Simulation summary

With r2SCAN + T-matrix and Boltzmann transport, we obtain for B on N's site in wurtzite GaN [P63mc] (charge -1, 1 unpaired electron, no free-carrier scattering, 1e20 defects/cm³, averaged over directions) (remark: this method missed its lab check on dopants that give free carriers; the defect's scattering is probably a little low; leaves out scattering by the defect's spin or reorientation; the change in the bonds probably reaches beyond the atoms calculated) a lattice thermal conductivity suppression (1 − κL/κL,0) at 300 K of 58 % and an increase in inverse thermal conductivity at 300 K of 5.6 m K/kW. Calculations on Ag on the Ga site (AgGa) in ZnInGaO4 (IGZO) [R3m] (ordered model, neutral, 1e20 defects/cm³, averaged over directions) with r2SCAN + T-matrix and Boltzmann transport (remark: this method missed its lab check; the real, disordered material conducts heat much less well; probably a little high, from the phonon mesh) yield a lattice thermal conductivity suppression (1 − κL/κL,0) at 300 K of 21 % and an increase in inverse thermal conductivity at 300 K of 11 m K/kW. Calculations on Au on the In site (AuIn) in bixbyite indium sesquioxide (S6-symmetric In site, neutral, 1e20 defects/cm³) with HSE06 (partly with r2SCAN force constants) + T-matrix and Boltzmann transport (remark: the same calculation in r2SCAN missed its lab check) yield a lattice thermal conductivity suppression (1 − κL/κL,0) at 300 K of 11 % and an increase in inverse thermal conductivity at 300 K of 9.3 m K/kW. With r2SCAN + T-matrix and Boltzmann transport, we obtain for Sn on the As site (SnAs) in zinc-blende gallium(III) arsenide (charge +1, 2 unpaired electrons, no free-carrier scattering, 1e20 defects/cm³) (remark: this method missed its lab check on dopants that give free carriers; the defect's scattering is probably a little low; leaves out scattering by the defect's spin or reorientation; rough, as its electronic state depends on the k-points; sensitive to a small gap between the defect's levels) a lattice thermal conductivity suppression (1 − κL/κL,0) at 300 K of 42 % and an increase in inverse thermal conductivity at 300 K of 17 m K/kW. Calculations on F on Se's site in zinc-blende ZnSe [F-43m] (charge +1, F relaxed off the site, no free-carrier scattering, 1e20 defects/cm³) with PBEsol (partly with r2SCAN force constants) + T-matrix and Boltzmann transport (remark: the same calculation in r2SCAN missed its lab check on dopants that give free carriers; the defect's scattering is probably a little low; rough, as a distortion around the defect is nearly unstable) yield a lattice thermal conductivity suppression (1 − κL/κL,0) at 300 K of 54 % and an increase in inverse thermal conductivity at 300 K of 65 m K/kW. With HSE06 (partly with r2SCAN force constants) + T-matrix and Boltzmann transport, we obtain for an interstitial N atom (N(i)) in α-beryllia (charge -1, no free-carrier scattering, 1e20 defects/cm³, averaged over directions) (remark: the same calculation in r2SCAN missed its lab check on dopants that give free carriers; the defect's scattering is probably a little low) a lattice thermal conductivity suppression (1 − κL/κL,0) at 300 K of 57 % and an increase in inverse thermal conductivity at 300 K of 3.5 m K/kW.